1. Ti5V3Si8 (Cmmm), neutral missing silicon atom (Va_{Si}) (next to 4 Si, 6 Ti and 2 V), relative to the pure elements, supercell of 32 atoms: DFT-LDA (remark: doubtful: it includes the strain energy of another functional's geometry) energy of formation 2.31 eV
2. InAlGaAs3 (C2221): PET-MAD-S 1.6 (machine-learned potential) formation enthalpy -0.46 eV per atom
3. GaAlAsSb (Cm), (010) surface, 6.3 Å film: DFT (PBE) average distance from each atom to its closest neighbor 2.528 Å, geometric slab thickness excluding atomic radii 4.902 Å, min. internuclear distance 2.439 Å
4. Ir, (110) surface, 6.8 Å slab: DFT-LDA (remark: doubtful: it includes the strain energy of another functional's geometry) surface energy σ 3.46 J/m²